{"formula": "cubic ordered Cd0.25Zn0.75Se", "sg": "P-43m", "case": "Er_Cd center", "xc": "r2SCAN with HSE06 band edges", "remark": "4f levels left out", "(1+/0) level relative to the valence band maximum [eV]": 2.08, "donor ionization energy (1+/0) [eV]": 0.02}
{"formula": "hexagonal boron nitride", "case": "S_N center", "xc": "DFT-HSE06", "emission FWHM at 300 K for hole capture in charge state 0 [eV]": 0.58}
{"formula": "orthorhombic BaPdS2", "sg": "Cmcm", "case": "(010) face, top layer Ba, then 2 S, from the bulk band edges", "xc": "r2SCAN+rVV10", "IP [eV]": 3.48}
{"formula": "monoclinic YCuTeS", "sg": "P21/c", "case": "N_S center", "xc": "DD-RSH-CAM", "acceptor ionization energy (0/1-) [eV]": 0.01, "(0/1-) level's depth below the conduction band minimum [eV]": 1.16}
{"formula": "tetragonal AgZn2AlSe4", "sg": "I-42m", "case": "In_Zn center", "xc": "DFT-HSE06", "remark": "further charges may be stable", "(1+/0) level relative to the valence band maximum [eV]": 2.19, "donor ionization energy (1+/0) [eV]": 0.03}
{"formula": "monoclinic SrSn(PO4)2", "sg": "C2/c", "case": "Sn_i center", "xc": "DD-RSH-CAM", "remark": "further charges may be stable", "(4+/2+) level relative to the valence band maximum [eV]": 2.45, "(4+/2+) level's depth below the conduction band minimum [eV]": 5.93, "(2+/0) level relative to the valence band maximum [eV]": 5.44, "(2+/0) level's depth below the conduction band minimum [eV]": 2.95}
{"formula": "monoclinic Ca3Ag3Al", "sg": "C2/m", "case": "(100) face, top layer CaAl, then Ag", "xc": "DFT-r2SCAN", "workfunction [eV]": 3.12}
{"formula": "monoclinic ordered Hf0.5Zr0.5O2", "sg": "Pc", "case": "nearest-neighbor Al_Hf–Ga_Hf pair, modeled as an ordered alloy", "xc": "DFT-HSE06", "remark": "some electrons of Al_Hf–Ga_Hf(-4) may be the host's own; Al_Hf–Ga_Hf(-4) may not be converged", "metastable (3-/4-) level relative to the valence band maximum [eV]": 4.90, "metastable (3-/4-) level's depth below the conduction band minimum [eV]": 0.68}
{"formula": "tetragonal Zr9Pt11", "sg": "I4/m", "case": "(101) face, top layer Pt, then Pt and Zr and, on the other side, top layer Pt, then Zr and Pt", "xc": "DFT-r2SCAN", "mean surface excess energy per unit area [J/m^2]": 1.68, "mean direction-averaged surface stress (tensile positive) [N/m]": 1.5}
{"formula": "delafossite silver aluminate", "sg": "R-3m", "case": "N_O center", "xc": "r2SCAN with HSE06 band edges", "acceptor ionization energy (0/1-) [eV]": 1.18, "(0/1-) level's depth below the conduction band minimum [eV]": 1.62}
{"formula": "tetragonal CaFe2P2", "sg": "I4/mmm", "case": "(103) face, top layer Fe, then P", "xc": "DFT-r2SCAN", "directionally averaged tensile surface stress [N/m]": 0.9}
{"formula": "tetragonal MgBeSi2P4", "sg": "I-4", "case": "Al_Mg center", "xc": "DFT-HSE06", "(1+/0) level relative to the valence band maximum [eV]": 1.93, "donor ionization energy (1+/0) [eV]": 0.05}
{"formula": "orthorhombic magnesium sulfate (MgSO4)", "sg": "Pnma", "case": "Tb_Mg center, under the most favorable growth conditions for the defect", "xc": "r2SCAN with HSE06 band edges", "formation energy at the VBM for charge state +1 [eV]": -2.39, "formation energy at the VBM for charge state 0 [eV]": 3.51, "formation energy at the VBM for charge state -1 [eV]": 7.77}
{"formula": "Heusler Pd2ZrAl", "sg": "Fm-3m", "case": "V_Zr^0 center, under zirconium-rich conditions", "xc": "DFT-r2SCAN", "unrelaxed E_form [eV]": 2.75, "change in net magnetic moment [μ_B]": 0.0}
{"formula": "PuIr2Si2", "sg": "P4/nmm", "case": "(100) surface, ending in PuIr2Si2 over PuIr2Si2", "xc": "DFT-r2SCAN", "directionally averaged tensile surface stress [N/m]": 2.3}
{"formula": "orthorhombic bismuth tantalate", "case": "O_i center", "xc": "r2SCAN with HSE06 band edges", "number of unpaired spins in charge state +2": 0.00, "number of unpaired spins in charge state +1": 1, "number of unpaired spins in charge state 0": 0.00, "number of unpaired spins in charge state -2": 0.00}
{"formula": "SrSc2S4", "sg": "Pnma", "case": "Zr on Sc's site, site 4c at 0.08 0.25 0.9, in the growth that favours it most", "xc": "r2SCAN with HSE06 band edges", "remark": "further charges may be stable", "energy of defect formation with the Fermi level at the gap centre [eV]": -0.66}
{"formula": "orthorhombic Mn3Ta2S8", "sg": "Pbam", "case": "(110) face, top layer Mn, then S, S and Ta", "xc": "DFT-r2SCAN", "surface formation energy [J/m^2]": 0.20}
{"formula": "GdAg2In", "sg": "Fm-3m", "case": "(100) surface, ending in half a plane of Ag over GdIn", "xc": "DFT-r2SCAN", "shift of the outer Ag atoms toward the vacuum, relative to the slab midplane [Å]": -0.21}
{"formula": "monoclinic lanthanum pentaphosphide (LaP5)", "sg": "P21/m", "case": "(001) face, top layer La, then 2 P", "xc": "DFT-r2SCAN", "calculated surface band gap [eV]": 0.31}
{"formula": "Bi3B5O12", "sg": "Pnma", "case": "B vacancy, site 8d at 0.13 0.6 0.23", "xc": "r2SCAN+rVV10 with HSE06 band edges", "(1+/0) level relative to the valence band maximum [eV]": 0.93, "donor ionization energy (1+/0) [eV]": 3.77, "acceptor ionization energy (0/1-) [eV]": 1.21, "(0/1-) level's depth below the conduction band minimum [eV]": 3.49, "(1-/3-) level relative to the valence band maximum [eV]": 1.49, "(1-/3-) level's depth below the conduction band minimum [eV]": 3.21}
{"formula": "orthorhombic Rb2Pt3S4", "sg": "Fmmm", "case": "(001) face, top layer Rb, then 2 S, from the bulk band edges", "xc": "r2SCAN+rVV10", "EA [eV]": 1.93}
{"formula": "α-PbO2-type germanium dioxide", "sg": "Pbcn", "case": "F_O center, under the most favorable growth conditions for the defect", "xc": "r2SCAN with HSE06 band edges", "formation energy at the VBM for charge state +1 [eV]": -2.55, "formation energy at the VBM for charge state 0 [eV]": 1.40}
{"formula": "orthorhombic BiSbS3", "sg": "Pnma", "case": "V_Sb^0 center, under antimony-rich conditions", "xc": "r2SCAN+rVV10", "formation energy [eV]": 2.64}
{"formula": "Sr2PdZrO6", "sg": "P21/c", "case": "Sr migration by the vacancy mechanism, charge: 2, path: the easiest", "xc": "HSE06 on a learned potential's paths", "migration energy barrier [eV]": 3.13}
{"formula": "triclinic LiGeSe2", "sg": "P-1", "case": "Cl_Se center, 2i site at (0.26, 0.66, 0.07), under the growth conditions most favorable for the defect", "xc": "r2SCAN with HSE06 band edges", "remark": "further charges may be stable", "energy of defect formation with the Fermi level at the gap centre [eV]": 0.85}
{"formula": "cubic LaCr2Al20", "sg": "Fd-3m", "case": "(100) face, top layer 4 Al, then Al and, on the other side, top layer 2 Al, then LaAl4", "xc": "DFT-r2SCAN", "mean surface excess energy per unit area [J/m^2]": 1.11, "mean direction-averaged surface stress (tensile positive) [N/m]": 2.4}
{"formula": "orthorhombic Ga2V3O8", "sg": "Cmce", "xc": "DFT-r2SCAN", "formation enthalpy [eV atom⁻¹]": -2.41}
{"formula": "monoclinic GeNb2Te4", "sg": "P21/c", "case": "F_Te center, 4e (0.44, 0.24, 0.12)", "xc": "r2SCAN+rVV10 with HSE06 band edges", "number of unpaired spins in charge state 0": 1, "number of unpaired spins in charge state -1": 0.00}
{"formula": "InMo6S8 Chevrel phase", "case": "(01-12) face, top layer S, then a half layer of S and Mo", "xc": "DFT-r2SCAN", "workfunction [eV]": 5.36}
{"formula": "tetragonal Na4OI2", "sg": "I4/mmm", "case": "(210) face, top layer Na4OI2, then Na4OI2, from the bulk band edges", "xc": "DFT-r2SCAN", "EA [eV]": 1.34}
{"formula": "orthorhombic CoPd", "sg": "Cmcm", "case": "(021) face, top layer Co, then Pd", "xc": "DFT-r2SCAN", "workfunction [eV]": 4.38}